Simulation summary

compound, case, method, Voronoi spin population of the atom [electrons]
diamond cubic Si, "B_Si-Pt_Si, charge 0, spin 1/2, about C3v symmetry, nucleus: Si with 4 Si at 2.35 to 2.37 Å, 6.14 Å from the atom with the most spin, mean of 3 alike", PBEsol on HSE06 geometries, 0.031